First-principles data

| Formula | Space group | Case | Functional | Ionization energy [eV] |
|---|---|---|---|---|
| MgPb$_2$Se$_3$ | P$\bar{3}$m1, No. 164 | (10$\bar{1}$0) facet, 7.2 Å thick layer | WC | 4.73 |
| ordered Ga$_{0.5}$Al$_{0.5}$P | R$\bar{3}$m, No. 166 | (11$\bar{2}$0) facet, 7.7 Å thick layer | PBEsol | 5.26 |
| GeI$_4$Pb | C2/m, No. 12 | 2D sheet, thickness of 3 layers | r2SCAN+rVV10 | 6.24 |
| Br$_2$ClRb | Cm, No. 8 | (010) facet, 7.7 Å thick layer | r2SCAN | 6.10 |
| Cs$_2$H$_2$Pd | Pnnm, No. 58 | (001) facet, 13.6 Å thick layer | mTASK | 2.33 |
| Ga2S3 | - | sheet | r2SCAN+rVV10 | 6.93 |
| BiInSe$_3$ | Pnma, No. 62 | (010) facet, 4.1 Å thick layer | HSE12s | 6.63 |
| Cs5CuSb2 | R-3m | (11-20) surface, 9.5 Å film | PBEsol | 2.19 |